Computed values

HSE06 hybrid DFT gives a carbon dopant on an oxygen site paired with a zirconium dopant on a hafnium site (CO–ZrHf) in m-hafnia (charge +3, spin 1/2, on the O site with 3 Hf at a mean 2.08 Å, about C1 symmetry, nucleus: Zr with 6 O at 2.01 to 2.22 Å and 1 C at 2.63 Å, part of the defect, 2.63 Å from the atom with the most spin) (remark: the isotropic part is numerically unsure by about 3 MHz; the isotropic part lacks core polarization) an isotropic ⁹¹Zr HFCC of 3.75 MHz. HSE06 hybrid DFT gives a fluorine dopant on an oxygen site paired with an yttrium dopant on a zirconium site (FO–YZr) in zircon (ZrSiO<sub>4</sub>) (charge +1, spin 1/2, about C1 symmetry, nucleus: Si with 4 O at 1.60 to 1.67 Å, 1.67 Å from the atom with the most spin) a Voronoi spin population of the atom of -0.009 electrons, an atomic s spin population ρ<sub>s</sub> (PAW sphere) of -0.003 electrons, a PAW-sphere p spin population of the atom of -0.007 electrons and an atomic d spin population ρ<sub>d</sub> (PAW sphere) of -0.002 electrons. RPBE//r2SCAN+rVV10 predicts that the reaction O-H* + Sb(NMe2)3 → O-Sb(NMe2)2* + HNMe2 (first ligand exchange) on α-cristobalite SiO<sub>2</sub>(101) surface with a single-silanol density of 4.9 nm⁻² (periodic surface cell, 1.63 nm²) (remark: not checked against measurements) has a ΔE<sub>ads</sub> before reaction (negative if bound) of 0.13 eV, an energy of reaction between isolated reactants and isolated products of -0.56 eV, an E(adsorbed products) − E(separated reactants), before desorption of 0.16 eV and a product desorption energy of -0.72 eV. a mean-field microkinetic model on RPBE//rev-vdW-DF2 (worse than guessing on published processes) gives thermal ALD of TiSi<sub>2</sub> with TiBr<sub>4</sub> precursor followed by SiH<sub>3</sub>CH<sub>3</sub> co-reactant on TiSi<sub>2</sub>(021) (C49 phase, Si termination, a < c < b) (doses: 10 Pa for 2 s then 100 Pa for 10 s, with 5 s purges) (remark: this model missed its lab check; saturation is unsure, as dense layers rebuild the surface; no growth of TiSi2, with solid SiC favoured; that may be false, as this functional puts deposition too far uphill; not yet steady) a net Si atom uptake per ALD cycle at 400 °C of 0.022 atoms/nm² and a net Ti atom uptake per ALD cycle at 400 °C of 0.00 atoms/nm². r2SCAN+rVV10//rev-vdW-DF2 gives the reaction Ru(Cp)* + H* → Ru* + CpH* on Al/Ru-terminated RuAl(110) (remark: this method puts whole depositions too far uphill; the slab's lower magnetic state isn't used) a reaction energy with each species adsorbed separately of 1.42 eV. r2SCAN meta-GGA predicts that an O atom (bonded to 2 In and 2 Zn; 3.85 Å from the defect) at interstitial H (charge -1; as a hydroxyl; nearest metals Zn at 2.3 Å, Zn at 2.4 Å, In at 2.8 Å, Zn at 3.0 Å and In at 3.0 Å) in a-In-Zn-O (cation ratio In:Zn = 1:2) (remark: such values missed their lab check; a learned potential made the glass; it may ionize in a larger cell; metals trap two of the electrons, and in HSE06 such forms are almost never as stable as charge +1) has an oxygen-17 quadrupolar coupling C_Q of 3.16 MHz and an EFG asymmetry parameter η of 0.46. HSE06 hybrid DFT gives W on Ti's site in rutile TiO2 (P42/mnm) (net spin 1 μB at charge +1 and 2 μB at charge 0) (remark: depends on the cell's size; such values missed their lab check) a structural relaxation energy of the q = +1 state from the atomic positions of the q = 0 state of 0.94 eV, a Huang–Rhys factor for lattice relaxation after the charge-state change 0 → +1, evaluated in charge state +1 of 19, an effective phonon energy ħΩ in charge state +1, along the +1/0 configuration coordinate of 41 meV and an effective phonon energy ħΩ in charge state 0, along the +1/0 configuration coordinate of 38 meV. PBEsol ΔSCF on r2SCAN+rVV10 geometries gives a Cl atom (in Cl3Mo; bonded to Mo) of reacted MoCl5 (split into Cl3Mo (on Si) and 2 × Cl (on Si)) on Si(100)-p(2×2) (clean, buckled dimers) (areal coverage of 0.85 per square nanometer) (remark: its lab check passed, but had no case like this; other products may be lower) an E<sub>B</sub>(Cl 2p3/2) (adsorbate-free surface E<sub>vac</sub> = 0, calibrated to one experimental line) of 203.00 eV. r2SCAN+rVV10 predicts that a gain peak (mostly the rock of CH3 bonded to N; the lower in wavenumber of 2 such) in the infrared difference spectrum (after less before, reacting groups only, field normal to the surface, 20 cm-1 line width) of the step O-H* + Hf(NMe2)4 → O-Hf(NMe2)3* + HNMe2 on fully passivated Ge(100)-2×1 with one OH on each dimer atom along one side of the row and one H on each along the other (supercell cross-section 1.3 nm²) (remark: not checked against measurements; the product may have lower forms) has an IR intensity increase ΔI per cell, as one line of the same peak height of 8.5 km/mol. r2SCAN meta-GGA gives dissolved Ta in ScAl (No. 221) (chemical potentials bounded by the elemental phases or spontaneous vacancy formation, competing compounds not considered) (remark: this method missed its lab check; this route is in doubt) an activation energy for Al-vacancy-mediated diffusion at equilibrium under Sc-rich conditions, referenced to the most stable site of 3.50 eV and a Q (V_Al mechanism, equilibrium, Al-rich, from the most stable site) of 4.66 eV. r2SCAN+rVV10 gives a free-standing (110) film of 6 cation layers cut from rutile (P42/mnm) TiO2 (2×1 cell, bare, doped with 1 La for Ti and 1 interstitial H per 38 Å² cell, dopants in the outermost cation layer) (remark: not checked against measurements) a mean effective coordination number (ECoN) of La of 4.4, an average bond length around lanthanum of 2.294 Å, a mean La Bader charge of 2.13 e, a shortest interatomic distance between La and H of 3.06 Å and a mean change of the bond vectors well away from the dopants of 0.01 Å. LAK on r2SCAN geometries gives an O atom (bonded to 2 In and 1 Ga; 2.62 Å from the defect) at interstitial H (charge -1; as H on metal; nearest metals In at 1.8 Å, In at 2.2 Å, Ga at 2.7 Å, Zn at 2.8 Å and Ga at 2.9 Å) in non-crystalline In–Ga–Zn oxide with [In]:[Ga]:[Zn] = 2:1:2 (remark: such values missed their lab check; a learned potential made the glass; usually not the lowest form at this charge) an oxygen-17 quadrupolar coupling C_Q of 4.57 MHz. r2SCAN meta-GGA predicts that a zinc dopant on an indium site paired with a zinc dopant on an indium site (ZnIn–ZnIn) in c-indium(III) oxide (charge state 0, at the In site coordinated by 6 O at 2.13–2.23 Å) (remark: such values missed their lab check, which had only other elements) has an initial-state In 3d core-level binding energy shift relative to the pristine crystal for an atom 2.7 Å from the defect center of -0.23 eV, an initial-state In 3d core-level binding energy shift relative to the pristine crystal for an atom 3.0 Å from the defect center of -0.14 eV, an initial-state In 3d core-level binding energy shift relative to the pristine crystal for an atom 4.4 Å from the defect center of -0.07 eV, an initial-state In 3d core-level binding energy shift relative to the pristine crystal for an atom 4.6 Å from the defect center of -0.04 eV and an initial-state In 3d core-level binding energy shift relative to the pristine crystal for an atom 5.2 Å from the defect center of 0.30 eV. r2SCAN+rVV10//rev-vdW-DF2 predicts that the reaction CH2OH* → CH2* + OH* on Mo/Si-terminated tetragonal MoSi2(110) (remark: not checked against measurements) has a reaction energy with each species adsorbed separately of -1.46 eV. DFT (PBEsol) predicts that a-Ni<sub>36</sub>Al<sub>24</sub>O<sub>40</sub> (melt-quenched, ferromagnetic initial moments) (remark: its elements have begun to separate, so it may depend on the cell's size; one sample has a void; a learned potential made the glass) has a separation of the closest pair of Al atoms of 2.56 Å, a separation of the closest Al–Ni pair of 2.28 Å, a separation of the closest Al–O pair of 1.70 Å, a separation of the closest pair of Ni atoms of 2.20 Å, a separation of the closest Ni–O pair of 1.79 Å and a separation of the closest pair of O atoms of 2.36 Å. HSE06 hybrid DFT predicts that V_O near the nitrided SiO<sub>2</sub>/polar-face 4H-SiC interface (5.6 Å into the amorphous SiO2 from interface 1, the Si face, (0001), of 4H-SiC against nitrided SiO2, total charge 0, reaction: Si-Si + H2O → Si-OH + H-Si) (remark: one path at one site in one model; may include a change elsewhere in the stack; not checked against measurements) has an energy of the reaction-path starting point relative to the neutral site and H<sub>2</sub>O at infinite separation of -0.03 eV, a transition-state energy relative to the isolated neutral site and gas-phase H<sub>2</sub>O of 1.03 eV and a final-state energy relative to the isolated neutral site and gas-phase H<sub>2</sub>O of -2.33 eV. HSE06 on r2SCAN geometries gives B on Si's site at the Si core of the 30° Shockley partial in SiC (silicon carbide) (No. 216) (Burgers vector 1/6⟨112⟩, line along ⟨110⟩, glide plane (111), core structure: glide set, with its core atoms paired along the line, one defect per 12.3 Å of line) (remark: the same calculation in r2SCAN missed its lab check in Si) a dislocation binding energy with the Fermi level at the middle of the band gap, positive if attractive, defect charge -1 in the bulk and +1 at the dislocation core of 2.28 eV, a defect–dislocation interaction energy at defect charge q = +1, with attraction counted as positive of 4.30 eV, a defect–dislocation interaction energy at defect charge q = 0, with attraction counted as positive of 2.24 eV and a defect–dislocation interaction energy at defect charge q = -1, with attraction counted as positive of 0.74 eV. PBEsol on HSE06 geometries predicts that a boron dopant on a gallium site paired with a beryllium interstitial (B<sub>Ga</sub>–Be<sub>i</sub>) in GaN (gallium nitride) (charge +1, spin 1/2, about Cs symmetry, nucleus: B with 3 N at 1.51 to 1.65 Å and 1 Be at 1.89 Å, part of the defect and with the most spin) (remark: this charge is never the stable one) has an isotropic hyperfine parameter a for ¹¹B of 201 MHz, a ¹¹B anisotropic hyperfine constant b (A∥ = a + 2b) of 27.8 MHz, a ¹¹B quadrupolar coupling constant C<sub>Q</sub> of 0.90 MHz and a Voronoi spin population of the atom of 0.419 electrons. r2SCAN meta-GGA predicts that a selenium dopant on an oxygen site (SeO) in m-zirconium dioxide (at the O site with 4 Zr neighbors (average distance 2.21 Å), spin moment 0 μB in the +4 charge state and 1 μB in the +3 charge state, with the +3 charge state in a metastable structure) (remark: it has rearranged away from the named sites; one charge is never the lowest (negative U); such values missed their lab check) has a structural relaxation energy of the q = +4 state from the atomic positions of the q = +3 state of 1.91 eV, a Huang–Rhys factor for lattice relaxation after the charge-state change +3 → +4, evaluated in charge state +4 of 44, an effective phonon energy ħΩ in charge state +4, along the +4/+3 configuration coordinate of 40 meV, a structural relaxation energy of the q = +3 state from the atomic positions of the q = +4 state of 1.74 eV, a Huang–Rhys factor for lattice relaxation after the charge-state change +4 → +3, evaluated in charge state +3 of 58 and an effective phonon energy ħΩ in charge state +3, along the +4/+3 configuration coordinate of 27 meV. DFT (PBEsol) predicts that Pt diffusion along the Σ5 (310)[001] symmetric tilt grain boundary in fcc Rh (remark: the same calculation in r2SCAN missed its lab check; may depend on the cell's width) has a diffusion barrier of the Pt interstitial or interstitialcy along [001] of 0.53 eV. RPBE ΔSCF on r2SCAN+rVV10 geometries gives a surface Mo atom (bonded to 10 Mo, and to O of the adsorbate; 0.1 Å above the adsorbate-free surface's top heavy atom; one of 2 alike) beside intact adsorbed Cr(CO)6 on bare Mo(110) (coverage 0.89 per nm²) (remark: its lab check passed, but had no case like this) a Mo 3d5/2 BE (vs. E<sub>F</sub>, one-point calibration to experiment) of 227.83 eV and a molybdenum 3d5/2 core-electron binding energy shift (ΔCEBE) from the same level in the substrate of -0.07 eV. r2SCAN meta-GGA predicts that an In atom (with a share of the trapped electrons; neighbours O at 2.07, 2.16, 2.24 and 2.38 Å; nearest metal In at 2.90 Å; 3.94 Å from the defect) at interstitial H (charge -1; as a hydroxyl; nearest metals Zn at 2.3 Å, Zn at 2.4 Å, Zn at 2.5 Å, In at 2.9 Å and Zn at 2.9 Å) in non-crystalline In–Ga–Zn oxide with [In]:[Ga]:[Zn] = 5:1:6 (remark: not checked against measurements; a learned potential made the glass; it may ionize in a larger cell; metals trap two of the electrons, and in HSE06 such forms are almost never as stable as charge +1; includes a lasting rearrangement of the glass; without the cell's charged background, about 0.2 eV higher per unit of positive charge; with the core hole its sign may differ) has an initial-state indium 1s core-electron binding energy minus its mean value in the film without defects of -0.14 eV and an In 1s BE shift (initial state only, same atom, defective minus pristine) of -0.04 eV. HISS predicts that a germanium dopant on a zinc site (GeZn) in ZnTe (zinc telluride) (net spin moment: 0 μB for charge +2, 1 μB for charge +1) (remark: such values missed their lab check) has a classical (Franck-Condon) emission energy for radiative electron capture at charge +2 of 1.53 eV, an optical ionization energy (vertical) for electron detrapping from charge +1 of 2.26 eV, a vertical luminescence energy for valence-band hole capture, initial defect charge +1 of 0.37 eV and a vertical absorption energy for exciting a valence band electron to the defect at charge +2 of 1.10 eV. HSE06 ΔSCF on r2SCAN+rVV10 geometries predicts that a surface N atom (bonded to 2 Si, and to Si of the adsorbate; level with the adsorbate-free surface's top heavy atom; one of 2 alike) beside reacted SiCl4 (split into Cl2Si (on N) and 2 × Cl (on Si)) on bare β-Si<sub>3</sub>N<sub>4</sub> (10-10) surface (areal coverage of 0.76 per square nanometer) (remark: its lab check passed, but had no case like this; other products may be lower) has an E<sub>B</sub>(N 1s) (adsorbate-free surface E<sub>vac</sub> = 0, calibrated to one experimental line) of 403.54 eV and a nitrogen 1s core-electron binding energy shift (ΔCEBE) from the same level in the substrate of -0.05 eV. PBEsol on HSE06 geometries gives a zirconium dopant on an aluminum site paired with a vacant nitrogen site (ZrAl–VN) in AlN (aluminum nitride) (charge -1, spin 1/2, about Cs symmetry, nucleus: Zr with 4 N at 2.12 to 2.86 Å, part of the defect and with the most spin) (remark: not checked against measurements) a ⁹¹Zr nuclear quadrupole coupling constant (NQCC) of -10.4 MHz. r2SCAN on r2SCAN+rVV10 geometries predicts that a Ru atom (bonded to 4 O) of intact adsorbed RuO4 on (OH + H)/Si<sub>0.5</sub>Ge<sub>0.5</sub>(100) (Si–OH and Ge–H on each dimer, alternate sides of the row) (areal coverage of 0.82 per square nanometer) (remark: one random arrangement of the alloy; at best metastable, as a reacted form is lower; a bond of the surface opens) has a Bader charge on Ru in the ground state of 1.85 e. LAK on r2SCAN geometries gives a Zn atom (bonded to 3 O; to 4 O without the defect; 3.63 Å from the defect) at interstitial H (charge -1; as a hydroxyl; nearest metals Zn at 2.5 Å, Zn at 2.6 Å, Ga at 2.7 Å, Zn at 2.7 Å and Ga at 2.7 Å) in a-Ga-Zn-O (cation ratio Ga:Zn = 1:2) (remark: such values missed their lab check; a learned potential made the glass; metals trap two of the electrons, and in HSE06 such forms are almost never as stable as charge +1; includes a lasting rearrangement of the glass; the sign means little, as η is near 1) a C_Q (e²qQ/h) of ⁶⁷Zn of 39.4 MHz. optB88-vdW//rev-vdW-DF2 predicts that the step Al(CH<sub>3</sub>)<sub>2</sub>Cl* + ZrF<sub>4</sub>* → Al(CH<sub>3</sub>)<sub>2</sub>ClF* + ZrF<sub>3</sub>* on ZrAl<sub>3</sub>(110) (D0_23 structure, Al-terminated) (remark: this method puts whole depositions too far uphill) has a reaction energy with each species adsorbed separately of 0.48 eV. LAK with a full core hole on r2SCAN geometries predicts that an O atom (neighbours Ga at 1.82 Å (which has 4 O), Zn at 1.98 Å (5 O), In at 2.08 Å (5 O)) in amorphous InGaZnO<sub>4</sub> with a low mass density of 5.24 g cm⁻³ (melt-quench model no. 7, without defects, 1 eV smearing, energy calibration from the experimental ZnO peak position) (remark: such values missed their lab check; a learned potential made the glass) has a photon energy at which the O K-edge absorption cross section first reaches 0.25 Mb of 531.44 eV, a center of gravity of the O K-edge absorption from 528 to 548 eV of 538.70 eV, an O K-edge XANES peak energy (peak 1 of 3) of 534.9 eV, an energy position of oxygen K-edge XANES peak 2 of 3 of 537.3 eV and an energy position of peak 3 of 3 in the O K-edge absorption spectrum of 542.9 eV. PBEsol on r2SCAN+rVV10 geometries gives a (001) superlattice of perovskite SrTiO3 and SrZrO3 (1 and 3 cation planes in turn, stress-free, space group Pc, pseudocubic axes a ≤ b) (remark: not checked against measurements) a mean Sr Born charge Z* parallel to a of 2.51 e, a mean Born effective charge Z*<sub>bb</sub> of Sr of 2.51 e, a mean Z*<sub>cc</sub>(Sr) of 2.53 e, a mean Ti Born charge Z* parallel to a of 5.36 e, a mean Born effective charge Z*<sub>bb</sub> of Ti of 5.36 e and a mean Z*<sub>cc</sub>(Ti) of 5.65 e. RPBE predicts that a regular Si–Si bond near the relaxed Si<sub>0.25</sub>Ge<sub>0.75</sub>(001)/SiO<sub>2</sub> interface (0.7 Å into the Si0.25Ge0.75 from interface 2, total charge 0, reaction: Si-Si + H2O → Si-OH + H-Si) (remark: one path at one site in one model; the bonds that change differ from those named; the reactants have a lower arrangement; not checked against measurements) has an E<sub>TS</sub> − E<sub>IS</sub> of 1.67 eV and a reaction energy, ΔE of 0.31 eV. PBEsol on rescaled r2SCAN geometries gives a free-standing 0.93 nm thick (010) film of RhSi (Pnma) (6 atomic layers, 300 K, current along [100]) (remark: not checked against measurements) a ballistic Landauer conductance per width of 3.11 G₀/nm, a Sharvin conductance per unit area of 0.261 ×10¹⁵ S/m², a (G<sub>bal</sub>/A)/(G<sub>bal</sub>/A)_bulk of 2.18 and a conductivity normalised by its bulk value at the same constant τ of 3.71.